Computed values

[DFT (r2SCAN)] intermetallic Nb2PdAl3(20-21) slab in P63/mmc: surface energy = 2.19 J/m²
[r2SCAN+rVV10] BaLaO (barium lanthanum oxide) in P4/nmm: calculated band gap = 0.00 eV
[hybrid DFT (HSE06)] Pr2SiO4CN2 in P-1 (remark: 4f levels left out): calculated band gap = 5.13 eV
[an independent-particle absorption spectrum (r2SCAN, shifted to HSE06's gap)] YAlCO in R-3m: calculated height of the onset of absorption above the band gap = 0.82 eV, birefringence at 589 nm = 0.174, refractive index at 589 nm = 2.89
[Boltzmann equation in r2SCAN] SrZr4As6O24 in R-3: share of the lattice thermal conductivity that is tunnelling between modes at 300 K by the Boltzmann equation in r2SCAN = 65.08 %, ratio of the best direction's lattice thermal conductivity to the worst's at 300 K by the Boltzmann equation in r2SCAN = 1.06, lattice thermal conductivity in its worst direction at 300 K by the Boltzmann equation in r2SCAN = 0.89 W/(m K), mean width of the phonons, as a share of their frequency, in r2SCAN at 300 K = 7.9 %, mean lattice thermal conductivity at 300 K by the Boltzmann equation in r2SCAN = 0.93 W/(m K)
[r2SCAN+rVV10] RbHg2In4 in I4/mmm, (211) surface (remark: perhaps lowered by a distortion): surface energy = 0.32 J/m²
[DFT (r2SCAN)] SnLuSbO6 in P312: energy of formation = -2.33 eV per atom
[Boltzmann equation in the hybrid HSE06, with Y's mass set to 157.2] Gd5Y3O12 in I212121, temperature: 300, mass of: Y, mass: 157.2: mean width of the phonons, as a share of their frequency, at 300 K by the Boltzmann equation in HSE06, with one element's mass changed = 1.54 %, share of the lattice thermal conductivity that is tunnelling between modes at 300 K by the Boltzmann equation in HSE06, with one element's mass changed = 7.22 %, share of the heat-carrying phonons' scattering that is by four-phonon collisions at 300 K by the Boltzmann equation in HSE06, with one element's mass changed = 2.4 %, free path beyond which half of the heat is carried at 300 K by the Boltzmann equation in HSE06, with one element's mass changed = 132.7 nm
[DFT (r2SCAN)] Cd6RhO8 in Fm-3m: free path beyond which half of the heat is carried at 300 K by the Boltzmann equation in r2SCAN = 69.3 nm, share of the heat-carrying phonons' scattering that is by four-phonon collisions at 300 K by the Boltzmann equation in r2SCAN = 10.7 %
[r2SCAN+rVV10] CdAg2SiSeS3 in Pc: volume = 22.7 Å³ per atom
[r2SCAN+rVV10] Ga2AgAsSe2 in I-4m2: calculated band gap = 0.37 eV
[DFT (r2SCAN)] intermetallic Y2Rh3Al in R-3m: bulk modulus = 138 GPa